We ran rev-vdW-DF2 on the dissociation of adsorbed CH2NC(CH3)NC into adsorbed CHNC(CH3)NC and H on Ru(10-15) and found that its r(C···H) of the scissile bond in the transition structure is 1.58 Å, its magnitude of the imaginary frequency at the transition state in the rigid-slab approximation is 839 cm^-1, its Bader charge on the adsorbate in the transition state (net) is -1.05 e and its ZPE difference between transition state and initial state is -0.15 eV. When the surface reaction cyclo[C(CH2CH3)CHCH(O)CHCHCH](ads) → cyclo[C(CHCH3)CHCH(O)CHCHCH](ads) + H(ads) on Mo(111) is calculated with rev-vdW-DF2, the r(C···H) of the scissile bond in the transition structure is 1.59 Å, the magnitude of the imaginary frequency at the transition state in the rigid-slab approximation is 781 cm^-1, the Bader charge on the adsorbate in the transition state (net) is -1.79 e and the ZPE difference between transition state and initial state is -0.11 eV. We ran rev-vdW-DF2 on the reaction (CH3)2NNH2* → CH3N(CH2)NH2* + H* on Ir(111) precovered with 11.6 F per nm² (1.03 nm² cell) and found that its r(C···H) of the scissile bond in the transition structure is 1.46 Å, its magnitude of the imaginary frequency at the transition state in the rigid-slab approximation is 557 cm^-1, its Bader charge on the adsorbate in the transition state (net) is 0.72 e and its ZPE difference between transition state and initial state is -0.12 eV. We ran rev-vdW-DF2 on the surface reaction cyclo[CH(O)CH2CHCHCHCH](ads) → cyclo[CH(O)CHCHCHCHCH](ads) + H(ads) on Rh(111) (remark: the saddle is mainly another motion than the bond's breaking) and found that its r(C···H) of the scissile bond in the transition structure is 1.15 Å, its magnitude of the imaginary frequency at the transition state in the rigid-slab approximation is 240 cm^-1, its Bader charge on the adsorbate in the transition state (net) is -0.48 e and its ZPE difference between transition state and initial state is -0.09 eV. When the reaction HN(CH3)2* → CH3NHCH2* + H* on Co(0001) is calculated with rev-vdW-DF2, the r(C···H) of the scissile bond in the transition structure is 1.52 Å, the magnitude of the imaginary frequency at the transition state in the rigid-slab approximation is 983 cm^-1, the Bader charge on the adsorbate in the transition state (net) is -0.13 e and the ZPE difference between transition state and initial state is -0.17 eV.